Relaxed structures from a DFT study of the reaction O-H* + Sn(iPr)(NMe2)3 → O-Sn(iPr)(NMe2)2* + HNMe2 (first ligand exchange) on hydroxylated rutile SnO2(110), with 4.7 terminal OH and 4.7 bridging OH per nm²

They can include metastable forms and reference structures, such as a clean host or a free molecule. Learned potentials proposed many of the starting structures, and made any amorphous part.

A slab (C7H42N2O108Sn49), relaxed in r2SCAN+rVV10 with the first 90 atoms held:
208
Lattice="11.7086 0 0 4.0184 10.9974 0 0 0 35" pbc="T T F"
H 0.828 0.143 6.003
H 3.453 1.976 6.006
H 6.062 3.806 6
H 8.692 5.643 6.003
H 11.317 7.475 6.007
H 13.927 9.304 6.001
O 2.922 1.295 6.444
O 5.537 3.125 6.444
O 8.164 4.962 6.444
O 10.786 6.794 6.445
O 13.402 8.622 6.445
O 4.319 10.459 6.444
H 6.565 1.755 6.693
H 9.187 3.588 6.692
H 11.807 5.422 6.694
H 2.718 7.256 6.695
H 5.341 9.089 6.694
H 7.963 10.921 6.693
O 7.095 1.01 7.107
O 9.716 2.843 7.107
O 12.337 4.676 7.109
O 3.249 6.51 7.108
O 5.871 8.343 7.108
O 8.492 10.176 7.108
O 9.669 0.12 8.24
O 12.29 1.953 8.241
O 3.202 3.786 8.242
O 5.824 5.618 8.24
O 8.445 7.452 8.241
O 11.066 9.284 8.242
Sn 2.659 1.777 8.392
Sn 5.279 3.61 8.392
Sn 7.901 5.443 8.391
Sn 10.522 7.275 8.392
Sn 13.143 9.109 8.392
Sn 4.056 10.942 8.392
Sn 8.5 1.793 8.464
Sn 11.122 3.626 8.466
Sn 2.034 5.459 8.466
Sn 4.655 7.292 8.465
Sn 7.277 9.125 8.466
Sn 9.898 10.958 8.466
O 4.719 1.633 8.638
O 7.339 3.466 8.635
O 9.961 5.299 8.638
O 12.582 7.132 8.638
O 3.494 8.965 8.635
O 6.116 10.798 8.637
O 7.262 0.776 9.745
O 9.883 2.609 9.745
O 12.504 4.442 9.746
O 3.417 6.274 9.746
O 6.038 8.107 9.745
O 8.659 9.94 9.746
O 11.658 0.071 10.449
O 2.571 1.904 10.45
O 5.192 3.738 10.449
O 7.813 5.57 10.449
O 10.434 7.403 10.45
O 13.056 9.236 10.45
Sn 1.314 0.911 11.747
O 5.114 1.058 11.712
Sn 3.936 2.744 11.747
O 7.735 2.891 11.712
Sn 6.556 4.577 11.747
O 10.356 4.724 11.713
Sn 9.178 6.41 11.747
O 12.977 6.557 11.713
Sn 11.799 8.243 11.747
O 3.89 8.39 11.713
Sn 14.42 10.076 11.748
O 6.511 10.223 11.714
Sn 7.173 0.904 11.802
Sn 9.794 2.737 11.802
Sn 12.415 4.57 11.802
Sn 3.328 6.403 11.802
Sn 5.949 8.236 11.802
Sn 8.57 10.069 11.802
O 9.226 0.759 11.857
O 11.847 2.592 11.857
O 2.76 4.425 11.858
O 5.381 6.258 11.858
O 8.002 8.091 11.858
O 10.623 9.924 11.857
O 2.657 1.782 13.054
O 5.278 3.615 13.054
O 7.899 5.448 13.054
O 10.52 7.28 13.054
O 13.141 9.114 13.054
O 4.054 10.947 13.054
O 7.131 0.977 13.848
O 9.737 2.813 13.849
O 12.359 4.649 13.847
O 3.275 6.483 13.848
O 5.896 8.301 13.847
O 8.524 10.137 13.844
O 12.259 2.001 15.029
O 3.174 3.836 15.027
O 8.416 7.495 15.042
O 11.041 9.331 15.039
Sn 5.85 0.017 15.144
Sn 11.7 0.025 15.109
O 9.646 0.166 15.055
Sn 2.606 1.855 15.098
Sn 5.221 3.682 15.11
Sn 7.846 5.517 15.096
O 5.792 5.66 15.052
Sn 10.47 7.353 15.095
Sn 7.238 9.175 15.142
Sn 13.094 9.187 15.099
O 4.67 1.695 15.178
Sn 8.465 1.846 15.163
O 7.282 3.531 15.199
Sn 11.086 3.68 15.152
O 9.906 5.367 15.198
Sn 13.708 5.512 15.15
O 12.529 7.2 15.196
Sn 4.62 7.345 15.158
O 3.444 9.034 15.202
O 6.066 10.859 15.176
O 8.615 10.005 16.434
O 7.212 0.836 16.461
O 9.832 2.688 16.451
O 12.451 4.523 16.452
O 3.359 6.355 16.45
O 5.994 8.177 16.455
O 2.521 1.982 17.128
O 11.635 0.162 17.172
O 5.113 3.793 17.173
O 7.749 5.653 17.153
O 10.376 7.497 17.153
O 12.997 9.321 17.16
O 7.679 2.954 18.243
O 5.079 1.108 18.267
O 10.304 4.794 18.263
O 12.923 6.628 18.283
O 3.839 8.457 18.267
O 6.464 10.269 18.254
Sn 6.508 4.618 18.426
Sn 9.143 6.457 18.415
Sn 11.765 8.299 18.435
Sn 14.398 10.139 18.424
Sn 1.313 0.991 18.478
Sn 7.124 0.975 18.529
Sn 3.869 2.772 18.484
Sn 9.737 2.816 18.504
Sn 12.369 4.64 18.509
Sn 3.277 6.48 18.503
Sn 5.902 8.308 18.515
Sn 8.51 10.148 18.464
O 9.202 0.803 18.654
O 11.798 2.648 18.669
O 2.73 4.491 18.672
O 5.354 6.3 18.655
O 7.992 8.146 18.701
O 10.57 9.956 18.729
O 2.698 1.726 19.759
O 5.32 3.575 19.81
O 7.928 5.412 19.786
O 10.557 7.227 19.784
O 13.17 9.089 19.796
O 4.083 10.9 19.804
H 5.869 2.836 20.212
H 8.463 4.653 20.179
H 11.09 6.468 20.181
H 13.702 8.345 20.202
H 4.607 10.153 20.21
H 3.497 0.514 20.295
O 8.093 10.669 20.441
O 6.952 1.518 20.467
O 9.432 3.287 20.457
O 12.078 5.124 20.465
O 3.045 6.976 20.463
O 5.6 8.706 20.486
H 8.816 2.628 20.819
H 4.946 8.062 20.804
H 11.541 4.435 20.882
H 2.537 6.287 20.913
H 6.574 0.86 21.093
H 8.618 7.719 21.193
H 0.969 0.584 22.127
H 4.566 1.967 22.122
H 2.443 1.531 22.304
C 8.628 7.853 22.276
H 10.798 8.128 22.329
Sn 8.16 9.967 22.357
H 6.569 7.164 22.48
H 7.802 5.918 22.647
H 10.244 6.482 22.615
N 5.676 0.296 22.78
C 1.782 0.839 22.822
C 10.018 7.536 22.811
C 7.559 6.958 22.885
C 5.181 1.66 22.971
H 6.032 2.349 23.019
H 4.844 9.325 23.148
N 6.508 10.659 23.303
H 1.335 1.369 23.674
H 11.022 9.943 23.706
H 7.454 0.647 23.828
C 10.625 10.948 23.849
H 4.59 1.783 23.89
H 10.082 7.685 23.892
C 5.583 9.697 23.875
H 7.522 7.045 23.974
H 6.112 8.841 24.293
H 5.029 10.173 24.695
H 6.161 0.01 24.854
